| crystal | system | theory | remark | distance from Br to the nearest host atom [Å] | coordination number of Br |
|---|---|---|---|---|---|
| excess bromine atom in a-Ti$_{42}$Si$_{8}$N$_{50}$ | average over structural models, each at its lowest-energy site | r2SCAN | a most stable site has a host atom moved to another place, and a lower one may have been missed; a learned potential made the glass | 2.51 | 5.3 |